DFT results

Formula	Symmetry	Case	experimental value	Method	Remark	Result
strontium magnesium zinc nitride (SrMg<sub>5</sub>Zn<sub>12</sub>N<sub>12</sub>)	P-31m, trigonal	-	-	HSEsol	-	ΔE<sub>f</sub> -0.28 eV per atom
BeAl2C2	P63/mmc	-	-	hybrid DFT (HSE06)	-	calculated energy band gap 0.65 eV
Ni<sub>6</sub>IrCu intermetallic	P-6m2, hexagonal	-	-	DFT (r2SCAN)	-	maximum local magnetic moment 0.77 Bohr magnetons; magnetisation μ<sub>0M</sub> 0.63 T; absolute DOS spin polarization at E<sub>F</sub> 61 %; ferromagnetic stabilization energy relative to the lowest competing magnetic order 36 meV per magnetic atom
yttrium tantalum oxide (Y<sub>3</sub>Ta<sub>7</sub>O<sub>22</sub>)	P-31c, trigonal	-	-	hybrid DFT (HSE06)	-	volume per atom 13.0 A^3/atom
lanthanum copper indium selenide (La<sub>2</sub>CuInSe<sub>5</sub>)	Cmc2<sub>1</sub>, orthorhombic	-	-	r2SCAN+rVV10	-	crystal density 6.53 g/cm3; energy of cohesion 4.69 eV per atom; DOS(E<sub>F</sub>) 0.039 per eV per atom
CaCo3As8O16	P2/m	-	-	r2SCAN+U	-	shear modulus 24 GPa; E 62 GPa
lutetium copper oxide (LuCuO<sub>3</sub>)	Cmcm, orthorhombic	-	-	r2SCAN+U+rVV10	-	ΔE<sub>f</sub> -2.14 eV per atom
Cs<sub>4</sub>AgAlGe<sub>2</sub>Se<sub>8</sub>	C2, monoclinic	-	-	HSE06+D3	-	total magnetic moment per atom 0.00 μB/atom
CaVSi2O6	C2/c	-	-	r2SCAN+U	-	ΔE<sub>f</sub> -3.07 eV per atom
Na14Cd3Sb4O20	P1	(010) surface	-	DFT (r2SCAN)	may be polar	surface formation energy 0.89 J m⁻²
cesium potassium yttrium hydride (Cs<sub>2</sub>KYH<sub>6</sub>)	R-3m, rhombohedral	-	-	hybrid DFT (HSE06)	-	calculated smallest direct band-gap energy E<sub>g</sub>,dir 4.06 eV; calculated band gap with SOC 4.05 eV
Ba<sub>3</sub>AgCu<sub>2</sub>S<sub>3</sub>F<sub>3</sub>	Pmmn, orthorhombic	(011) facet	-	DFT (r2SCAN)	-	surface formation energy 0.49 J m⁻²
bismuth telluride (Bi<sub>3</sub>Te)	Pmm2, orthorhombic	-	-	r2SCAN+rVV10	-	ΔE<sub>f</sub> -0.03 eV per atom
NbNi2Te3	P21/m	-	-	r2SCAN+rVV10	-	bulk modulus B<sub>0</sub> 38 GPa
aluminium	I-43m, cubic	-	Al (fcc, Fm-3m): mean surface energy 1.14 J/m²	DFT (r2SCAN)	-	average surface energy of the equilibrium crystal shape 0.92 J m⁻²; flatness of the Wulff construction 1; elongation of the equilibrium crystal shape 1; equilibrium morphology sphericity 0.98; formation energy E<sub>f</sub> of 5 nm NPs 0.189 eV per atom
Ga<sub>12</sub>O<sub>17</sub>S	Cm, monoclinic	-	-	DFT (r2SCAN)	-	total magnetic moment per atom 0.00 μB/atom
delafossite YCuO<sub>2</sub>	R-3m, rhombohedral	-	-	DFT (r2SCAN)	-	bulk modulus B<sub>0</sub> 128 GPa
Ni15CuSb4	P4/mmm	-	-	DFT (r2SCAN)	-	volume per atom 12.2 A^3/atom
Al<sub>2</sub>SbAs	Pmn2<sub>1</sub>, orthorhombic	-	-	r2SCAN+rVV10	-	ΔE<sub>f</sub> -0.38 eV per atom
molybdenum cobalt germanide (Mo<sub>3</sub>CoGe<sub>8</sub>)	C2/m, monoclinic	-	-	DFT (r2SCAN)	-	shear modulus 109 GPa; E 264 GPa
Ti<sub>5</sub>CuAl<sub>3</sub> intermetallic	P6<sub>3</sub>/mcm, hexagonal	-	-	DFT (r2SCAN)	-	volume per atom 16.0 A^3/atom
potassium gold sulfide (KAu<sub>3</sub>S<sub>2</sub>)	P-3m1, trigonal	-	-	DFT (r2SCAN)	-	crystal density 7.10 g/cm3; energy of cohesion 3.33 eV per atom
Ti<sub>2</sub>TaRe<sub>2</sub>Au<sub>2</sub> intermetallic	I4/mmm, tetragonal	(001) facet	-	DFT (r2SCAN)	on (001), next to Au	r²SCAN barrier height E<sub>b</sub> for dissociative chemisorption of gaseous H<sub>2</sub>O 0.96 eV; r2SCAN activation energy for dissociation of adsorbed H<sub>2</sub>O 1.24 eV; r2SCAN saddle-point energy for H<sub>2</sub>O dissociation 0.96 eV; E<sub>FS</sub>(H<sub>2</sub>O dissociation, adjacent fragments, r²SCAN) 0.34 eV
Hg<sub>2</sub>Nb<sub>2</sub>O<sub>7</sub> pyrochlore	-	-	-	DFT (r2SCAN)	-	crystal density 8.06 g/cm3; ΔE vs. competing phases -11 meV per atom; energy of cohesion 5.06 eV per atom
Cs<sub>2</sub>InIrTe<sub>2</sub>Se<sub>2</sub>	R-3m, rhombohedral	-	-	r2SCAN+rVV10	-	ΔE<sub>f</sub> -0.83 eV per atom
Ti5OsSi12O36	C2	-	-	r2SCANh	-	ΔE<sub>f</sub> -2.98 eV per atom
Cs<sub>2</sub>RbAl<sub>2</sub>AsSe<sub>3</sub>	P2<sub>1</sub>/m, monoclinic	-	-	hybrid DFT (HSE06)	-	calculated energy band gap 2.51 eV
rock-salt magnesium selenide	Fm-3m, cubic	-	-	G₀W₀@r2SCAN (with r2SCAN's spin-orbit coupling added)	-	calculated G0W0+SOC direct band gap 4.16 eV; calculated energy difference between the lowest direct and fundamental quasiparticle gaps (G₀W₀ including spin–orbit coupling) 0.76 eV
thallium gallium fluoride (TlGaF<sub>6</sub>)	R-3, rhombohedral	(2-1-16) facet	-	band alignment in G0W0 (on r2SCAN's bands)	about 0.7 eV more on a face of like energy	ionization energy (G0W0) 12.10 eV; EA (G0W0, most stable surface) 5.58 eV
Sr<sub>3</sub>PbSc<sub>2</sub>As<sub>2</sub>O<sub>12</sub>	Pn-3m, cubic	-	-	DFT (r2SCAN)	-	ΔE<sub>f</sub> -2.65 eV per atom
cesium gallium arsenide (Cs<sub>8</sub>Ga<sub>27</sub>As<sub>19</sub>)	R3, rhombohedral	-	-	hybrid DFT (HSE06)	-	calculated smallest direct band-gap energy E<sub>g</sub>,dir 0.90 eV
GeV<sub>2</sub>O<sub>7</sub>	P-42<sub>1</sub>m, tetragonal	-	-	DFT (r2SCAN)	-	crystal density 3.26 g/cm3; ΔE vs. competing phases 45 meV per atom; energy of cohesion 5.55 eV per atom